Computed values

molybdenum sulfide (MoS₂), ultrathin sheet | r2SCAN+rVV10 | ionisation energy: 6.14 eV
PtSSe, ultrathin sheet | PBE+D3(BJ) (remark: doubtful) | ionisation energy: 6.32 eV
GaS, sheet, two layers, turned 180°, S over a hollow | DFT-LDA | ionisation energy: 6.14 eV
WSeTe, ultrathin sheet, two layers, turned 180°, Se over Te | optB86b-vdW (remark: doubtful) | ionisation energy: 4.18 eV
bismuth telluride (Bi₂Te₃), ultrathin sheet | HSE06 hybrid DFT | ionisation energy: 5.74 eV
Bi₂Te₂S, ultrathin sheet, two layers, turned 180°, Te over Te | PBE+D3(BJ) | ionisation energy: 5.19 eV
ZrSSe, ultrathin sheet, two layers, parallel, S over Zr | HSEsol (remark: doubtful) | ionisation energy: 6.33 eV
ordered In₀.₅Ga₀.₅Te, ultrathin sheet, two layers, turned 180°, Te over Te | SCAN (remark: doubtful) | ionisation energy: 5.43 eV
ordered InSe₀.₅S₀.₅, ultrathin sheet | r2SCAN+D3(BJ) (remark: doubtful) | ionisation energy: 6.35 eV
platinum selenide (PtSe₂), ultrathin sheet | PBE+rVV10L | ionisation energy: 5.68 eV
BiSbSeTe₂, ultrathin sheet, two layers, parallel, Te over Bi | HSE06@PBE (remark: doubtful) | ionisation energy: 5.58 eV
MoSeTe, ultrathin sheet, two layers, parallel, Te over Se | DFT-LDA (remark: doubtful) | ionisation energy: 5.75 eV